Computed values

According to RPBE, N at the Σ11 (113)[1-10] symmetric tilt grain boundary in fcc Cu (one solute atom per 0.85 nm²) (remark: the same calculation in r2SCAN missed its lab check) has a minimum segregation energy over all sites, relative to an interstitial site in bulk Cu (negative if bound) of -0.44 eV.